## monoclinic PdPtGe2S8 in C2/m, no. 12
DFT-LDA results
remark: doubtful: it relaxed to a cell whose proportions differ from the given one's by over 8%
computed bandgap: 0.00 eV